| compound | space group | functional | result |
|---|---|---|---|
| orthorhombic CsPdNpSe3 | #63 | r²SCAN+rVV10 | plasma frequency 1.58 eV; rms Fermi velocity 2.61 ×10⁵ m/s; resistivity times mean free path 55.4 ×10⁻¹⁶ Ω m²; lowest plasma frequency 0.28 eV; highest plasma frequency 2.05 eV; resistivity times mean free path along best axis 33.9 ×10⁻¹⁶ Ω m² |
| CaAgIrF6 | P-31c | r²SCAN shifted to the HSE06 gap + SOC | onset of direct absorption at 1 per μm 3.91 eV; calculated onset above band gap 0.35 eV; onset of direct absorption at 10 per μm 5.45 eV; direct absorption at 589 nm 0.00 per μm; efficiency of an ideal solar cell 0.5 μm thick by direct absorption 0.2 % |